Computed values

the reaction SiIOH* → SiOH* + I* on Mo/Si-terminated tetragonal MoSi2(110) was studied in rev-vdW-DF2 (remark: the saddle has no imaginary mode on a rigid slab), where its stretched Si-I bond length in the TS geometry (bond breaking) equals 2.91 angstrom, its total net Bader charge of the adsorbed species in the TS geometry equals -0.29 e and its ZPE(TS) − ZPE(reactant state) equals -0.01 eV.
Within rev-vdW-DF2, the dissociation of adsorbed SiBrI into adsorbed SiBr and I on Si/Ti-terminated C54 TiSi2(131) (a < b < c setting) (remark: the saddle has no imaginary mode on a rigid slab; further bonds break past the saddle) is found to have a stretched Si-I bond length in the TS geometry (bond breaking) of 3.72 angstrom and a total net Bader charge of the adsorbed species in the TS geometry of -0.92 e.